Computed values

[DFT-PBEsol] LaZrBi [I4/mmm] (remark: the magnetic order is undecided): net magnetic moment = 0.09 μB per atom
[DFT-r2SCAN] Rh4GeSb2P [Pm]: net magnetic moment = 0.00 μB per atom
[DFT-r2SCAN] Li2SrIr [R-3m]: net magnetic moment = 0.00 μB per atom
[r2SCAN+rVV10] PbVO3Cl [C2/m]: net magnetic moment = 0.00 μB per atom
[DFT-r2SCAN] PbHfO3 [Pna21]: net magnetic moment = 0.00 μB per atom
[DFT-r2SCAN] RbAlSi [P4/nmm]: net magnetic moment = 0.00 μB per atom
[r2SCAN+rVV10] CdP2H6I2 [C2/m]: net magnetic moment = 0.00 μB per atom
[r2SCAN+rVV10] BaInGeH [R-3m]: net magnetic moment = 0.00 μB per atom
[HSE06+D3] ScOBr [P4/nmm]: net magnetic moment = 0.00 μB per atom
[DFT-r2SCAN] CuScSe2 [C2/m]: net magnetic moment = 0.00 μB per atom
[DFT-r2SCAN] GaAl2RhO6 [R-3]: net magnetic moment = 0.00 μB per atom
[DFT-r2SCAN] SmCdSn [P-62m] (remark: 4f moments left out): net magnetic moment = 0.00 μB per atom
[r2SCAN+U] Pb3NiF4 [P-43m] (remark: the magnetic order is undecided): net magnetic moment = 0.01 μB per atom
[r2SCAN+rVV10] Cs2PdPt2S4 [Fmmm]: net magnetic moment = 0.00 μB per atom
[r2SCAN+rVV10] ThPt3B [P4mm]: net magnetic moment = 0.00 μB per atom
[DFT-r2SCAN] YTaON2 [Cc]: net magnetic moment = 0.00 μB per atom
[DFT-r2SCAN] BiSF [I4/m]: net magnetic moment = 0.00 μB per atom
[DFT-r2SCAN] CsSnF3 [Pm-3m]: net magnetic moment = 0.00 μB per atom
[DFT-r2SCAN] SrAuPb [F-43m]: net magnetic moment = 0.00 μB per atom
[DFT-r2SCAN] Ba2Cu7Sb [P312]: net magnetic moment = 0.00 μB per atom
[r2SCAN+rVV10] Pt2Si [I4/mmm]: net magnetic moment = 0.00 μB per atom
[DFT-PBE] Ba2EuAu2 [P-3m1]: net magnetic moment = 1.43 μB per atom
[DFT-r2SCAN] NdBeSi [P63/mmc] (remark: 4f moments left out): net magnetic moment = 0.00 μB per atom
[vdW-DF-cx] MgSnI4 [C2/m]: net magnetic moment = 0.00 μB per atom